cubic perovskite BaMoO₃ (No. 221), P = 15 GPa / GGA-PBE / a 3.964 Å / density ρ 7.499 g cm⁻³ / ⟨d_NN⟩ 2.146 Å / shortest bond length from Mo to its first coordination sphere 1.982 Å / longest Mo–X distance (X = first-shell neighbor) 1.982 Å / volumetric change -6.939 %; vs observed: BaMoO3 (cubic perovskite, Pm-3m) at ambient pressure: density = 7.08 g/cm³ (theoretical density); BaMoO3 (perovskite type, Pm-3m) at ambient pressure: a = 4.04 Å
A15 Mo₃Ga, P = 3 GPa / WC / electronic density of states near the Fermi level (within about 0.2 eV) 0.462 states/eV per atom